Simulation summary

SiH-covered Ir(100), 1.19 nm² cell
functional: r2SCAN+rVV10//rev-vdW-DF2
remark: a forced packing, past saturation
mean formation energy per adsorbate at 14.3 per nm², against SiH<sub>4</sub>(g) and H<sub>2</sub>(g): -1.88 eV

initially clean Cu(110) with 11.2 Cl atoms added per nm², recoil ejection of Cl from the surface, kick along the outward normal to the Cl atom, which has 2 Cl-Cu bonds to the surface and is outermost, 0.72 nm² cell at 0 K, one trajectory after a recoil of 4.817 eV
functional: r2SCAN molecular dynamics
upward displacement of the Cl atom at 10.17 fs: 0.51 Å
upward displacement of the Cl atom at 21.81 fs: 1.04 Å
upward displacement of the Cl atom at 34.98 fs: 1.57 Å
upward displacement of the Cl atom at 49.89 fs: 2.08 Å
upward displacement of the Cl atom at 66.52 fs: 2.58 Å
upward displacement of the Cl atom at 84.66 fs: 3.06 Å

second transition state in the aqueous cleavage of the Si-O bond of Si(OSiH3)3-OSiH3 (a cluster model of SiO2) by F⁻ with NH4⁺, 3 further explicit waters, etchant at 1 mol/L, its parts already together, associative path; at this point: Si-O breaks
functional: B3LYP-D4/C-PCM
distance between the central Si and the leaving O: 2.440 Å
imaginary frequency magnitude: 141 cm^-1

β-Si<sub>3</sub>N<sub>4</sub>(0001) slab capped with 6.0 NH<sub>2</sub>/nm² and 6.0 NH/nm², etch step (*N)2(*NH)SiBr + HF(g) + H2O(g) → (*N)2SiBrF···*NH2 + H2O(g) (HF adding across the Si-N back bond (to *NH), with H2O as the proton's relay), 1.50 nm² cell
functional: HSE06-D3(BJ)//r2SCAN+rVV10
remark: r2SCAN+rVV10 missed its lab check on barriers; a proton is already shared or passed in the adsorbed state
intrinsic activation barrier (referenced to the adsorbed reactants): 1.84 eV